Na₂SrSeS (space group C2/m)
functional: HSE06
remark: doubtful: it includes the strain energy of another functional's geometry
alloy formation enthalpy from the P3̄m1 parent compounds SrNa₂S₂ and SrNa₂Se₂: 6.987 meV atom⁻¹